1. cubic TiMnRhGe [#216]: DFT (LDA) lowest optical phonon frequency at Γ (imaginary shown as negative) 221.8 cm-1
2. post-perovskite magnesium metagermanate [#63], +1% biaxial strain in (001), no Poisson relaxation: PET-OMAD-S (machine-learned potential) energy difference ΔE with respect to the unstrained lattice 2.458 meV atom⁻¹, mean in-plane normal stress in the tension-positive convention 4.183 GPa
3. Zr3S2Te4 [P3m1]: SevenNet-l3i5 (machine-learned potential) (remark: doubtful: it includes the strain energy of another functional's geometry) formation energy -1.09 eV per atom
4. YAgSe2 [R-3m]: rVV10 cell volume per atom 24.8 Å³ per atom
5. rhombohedral InGa4PAs4 [#160], P = 6 GPa: hybrid DFT (HSE06) theoretical E_g^dir 1.304 eV
6. monoclinic K3RhClF5 [#8]: hybrid DFT (HSE06) cell volume per atom 22.5 Å³ per atom
7. cubic quadruple perovskite LaMn7O12, P = 4 GPa: DFT (r2SCAN) lattice constant a 7.415 angstrom, calculated density 5.828 g/cm3, average nearest-neighbor distance 1.976 angstrom, d_min(La–first shell) 2.639 angstrom, longest La bond length in the first coordination shell 2.639 angstrom, volumetric strain -1.856 %
8. tetragonal Rh4CuAl5 [#123], +2.4% biaxial strain in (001), no Poisson relaxation: PET-OMat-S (machine-learned potential) energy difference ΔE with respect to the unstrained lattice 17.15 meV atom⁻¹, mean in-plane normal stress in the tension-positive convention 7.998 GPa